| Formula | Case | Functional | Remark | Result |
|---|---|---|---|---|
| amorphous InGaZnO_x (In/Ga/Zn molar ratio 3/1/1) | In atom (bonded to 6 O; to 7 O without the defect; 3.04 Å from the defect) at interstitial H (charge -1; as H on metal; nearest metals In at 2.0 Å, In at 2.0 Å, In at 2.8 Å, In at 2.9 Å and In at 3.0 Å) | DFT (r2SCAN) | such values missed their lab check, which had only other elements; a learned potential made the glass; usually not the lowest form at this charge; includes a lasting rearrangement of the glass | ¹¹⁵In nuclear quadrupole coupling constant (C_Q) 144 MHz; quadrupole asymmetry parameter η 0.86 |
| amorphous InGaZnO_x (In/Ga/Zn molar ratio 10/1/1) | In atom (bonded to 5 O; to 6 O without the defect; 2.53 Å from the defect) at interstitial H (charge -1; as a hydroxyl; nearest metals In at 2.5 Å, In at 2.8 Å, In at 2.8 Å, Ga at 2.8 Å and Zn at 2.9 Å) | HSE06 on r²SCAN geometries | such values missed their lab check, which had only other elements; a learned potential made the glass; it may ionize in a larger cell; metals trap two of the electrons, and in HSE06 such forms are almost never as stable as charge +1; includes a lasting rearrangement of the glass; the sign means little, as η is near 1 | ¹¹⁵In nuclear quadrupole coupling constant (C_Q) -292 MHz |
| low-density non-crystalline InGaZnO$_{4}$ (mass density 5.24 g/cm³) | In atom (bonded to 5 O; 3.39 Å from the defect) at an O vacancy holding two H (charge 0; as two H on metals; the missing O was bonded to 2 Ga and 1 Zn; nearest metals Ga at 1.9 Å, Zn at 2.1 Å, Ga at 2.2 Å, In at 3.4 Å and Ga at 3.7 Å) | LAK on r²SCAN geometries | such values missed their lab check, which had only other elements; a learned potential made the glass | ¹¹⁵In nuclear quadrupole coupling constant (C_Q) -267 MHz |
| a-InZnO (In:Zn = 1:2) | In atom (bonded to 5 O; to 6 O without the defect; 2.38 Å from the defect) at an O vacancy (charge +2; the missing O was bonded to 1 In and 3 Zn; nearest metals Zn at 2.0 Å, Zn at 2.2 Å, In at 2.4 Å, Zn at 2.7 Å and Zn at 3.3 Å) | LAK on r²SCAN geometries | such values missed their lab check, which had only other elements; a learned potential made the glass; includes a lasting rearrangement of the glass | ¹¹⁵In nuclear quadrupole coupling constant (C_Q) 286 MHz |
| a-InZnO (In:Zn = 1:3) | In atom (bonded to 5 O at 2.08 to 2.27 Å), melt-quench model no. 4, without defects | r²SCAN with semicore states | such values missed their lab check, which had only other elements; a learned potential made the glass | ¹¹⁵In nuclear quadrupole coupling constant (C_Q) -71 MHz |
| amorphous InGaZnO_x (In/Ga/Zn molar ratio 1/1/2) | In atom (bonded to 5 O; 2.71 Å from the defect) at interstitial H (charge +1; as a hydroxyl; nearest metals In at 2.5 Å, Zn at 2.5 Å, In at 2.7 Å, In at 2.7 Å and Zn at 2.7 Å) | HSE06 on r²SCAN geometries | such values missed their lab check, which had only other elements; a learned potential made the glass | ¹¹⁵In nuclear quadrupole coupling constant (C_Q) 204 MHz |
| amorphous InGaZnO_x (In/Ga/Zn molar ratio 2/1/1) | In atom (bonded to 5 O at 2.02 to 2.23 Å), melt-quench model no. 6, without defects | HSE06 on r²SCAN geometries | such values missed their lab check, which had only other elements; a learned potential made the glass | ¹¹⁵In nuclear quadrupole coupling constant (C_Q) 288 MHz |
| amorphous InGaZnO_x (In/Ga/Zn molar ratio 2/1/2) | In atom (bonded to 6 O; 2.53 Å from the defect) at interstitial H (charge -1; as a hydroxyl; nearest metals Zn at 2.4 Å, In at 2.5 Å, Zn at 2.7 Å, Zn at 2.7 Å and In at 2.9 Å) | LAK on r²SCAN geometries | such values missed their lab check, which had only other elements; a learned potential made the glass; metals trap two of the electrons, and in HSE06 such forms are almost never as stable as charge +1; includes a lasting rearrangement of the glass | ¹¹⁵In nuclear quadrupole coupling constant (C_Q) -234 MHz |
| amorphous InGaZnO_x (In/Ga/Zn molar ratio 3/1/2) | In atom (bonded to 5 O; 2.87 Å from the defect) at an O vacancy holding two H (charge +2; as one H on metal and a hydroxyl; the missing O was bonded to 1 In, 1 Ga and 2 Zn; nearest metals Zn at 1.7 Å, Ga at 2.0 Å, Zn at 2.1 Å, In at 3.0 Å and Ga at 3.4 Å) | LAK on r²SCAN geometries | such values missed their lab check, which had only other elements; a learned potential made the glass; includes a lasting rearrangement of the glass | ¹¹⁵In nuclear quadrupole coupling constant (C_Q) 173 MHz |
| amorphous In-Ga oxide (In:Ga = 3:1) | In atom (bonded to 5 O at 2.05 to 2.24 Å), defect-free, quenched sample 2 | LAK on r²SCAN geometries | such values missed their lab check, which had only other elements; a learned potential made the glass | ¹¹⁵In nuclear quadrupole coupling constant (C_Q) -215 MHz |
| a-InGaO (In:Ga = 1:1) | In atom (bonded to 5 O; 3.50 Å from the defect) at an O vacancy holding one H (charge +1; as H on metal; the missing O was bonded to 1 In and 3 Ga; nearest metals Ga at 1.8 Å, In at 2.0 Å, Ga at 2.5 Å, Ga at 2.7 Å and Ga at 3.0 Å) | LAK on r²SCAN geometries | such values missed their lab check, which had only other elements; a learned potential made the glass | ¹¹⁵In nuclear quadrupole coupling constant (C_Q) -327 MHz |
| amorphous InGaZnO_x (In/Ga/Zn molar ratio 4/2/3) | In atom (neighbours O at 2.01, 2.03, 2.11 and 2.11 Å; nearest metal Zn at 3.20 Å; 2.57 Å from the defect) at an O vacancy (charge +2; the missing O was bonded to 2 In and 1 Zn; nearest metals Zn at 2.0 Å, In at 2.4 Å, In at 2.6 Å, In at 3.1 Å and Zn at 3.1 Å) | DFT (r2SCAN) | such values missed their lab check, which had only other elements; a learned potential made the glass | ¹¹⁵In nuclear quadrupole coupling constant (C_Q) 326 MHz; quadrupole asymmetry parameter η 0.41 |
| amorphous InGaZnO_x (In/Ga/Zn molar ratio 4/1/1) | In atom (bonded to 6 O; 3.93 Å from the defect) at an O vacancy (charge +2; the missing O was bonded to 3 In and 1 Zn; nearest metals In at 2.4 Å, In at 2.4 Å, In at 2.5 Å, Zn at 2.5 Å and Zn at 3.2 Å) | HSE06 on r²SCAN geometries | such values missed their lab check, which had only other elements; a learned potential made the glass | ¹¹⁵In nuclear quadrupole coupling constant (C_Q) 190 MHz |
| amorphous In-Ga-Zn oxide (In:Ga:Zn = 5:1:6) | In atom (bonded to 6 O; 3.20 Å from the defect) at interstitial H (charge +1; as a hydroxyl; nearest metals Zn at 2.3 Å, Zn at 2.5 Å, In at 2.5 Å, In at 2.7 Å and In at 2.9 Å) | LAK on r²SCAN geometries | such values missed their lab check, which had only other elements; a learned potential made the glass | ¹¹⁵In nuclear quadrupole coupling constant (C_Q) 242 MHz |
| amorphous In$_{2}$O$_{3}$ (a-In$_{2}$O$_{3}$) | In atom (bonded to 6 O at 2.09 to 2.41 Å), melt-quench model no. 4, without defects | HSE06 on r²SCAN geometries | such values missed their lab check, which had only other elements; a learned potential made the glass | ¹¹⁵In nuclear quadrupole coupling constant (C_Q) -336 MHz |
| amorphous In-Ga-Zn oxide (In:Ga:Zn = 1:2:1) | In atom (bonded to 6 O; 3.87 Å from the defect) at an O vacancy (charge +2; the missing O was bonded to 1 In and 2 Ga; nearest metals Ga at 2.1 Å, In at 2.4 Å, Ga at 2.5 Å, Ga at 3.2 Å and Ga at 3.4 Å) | LAK on r²SCAN geometries | such values missed their lab check, which had only other elements; a learned potential made the glass | ¹¹⁵In nuclear quadrupole coupling constant (C_Q) -315 MHz |